Simulation summary

Ti3NbCo8 (space group Cm), V_Ti[0] (next to 12 Co, 3 Nb and 1 Ti), 36 atoms per supercell, pure elements as reference
functional: GGA-PBEsol
defect formation enthalpy ΔH_f: 2.87 eV

LaAg2Sn2 (space group P4/nmm), In substituting for Sn (4-fold site), 25% In
functional: r2SCAN meta-GGA
a: 4.580 Å
lattice parameter c: 11.69 Å
mean distance between the dopant and its 4 nearest neighbours: 2.801 Å
atomic volume change ΔΩ/Ω_0: -0.778 %

U4B3C5 (space group Pmm2)
functional: SevenNet-0 (machine-learned potential)
atomic volume: 11.6 Å^3/atom

ε-FeSi (space group P213), Zn_Fe, 1 out of 16
functional: HLE17
remark: doubtful: the moment doesn't fit the electron count, so bands are partly filled on this k-mesh
total magnetization of the cell: 13.54 μ_B
maximum atom-resolved spin moment: 1.808 μ_B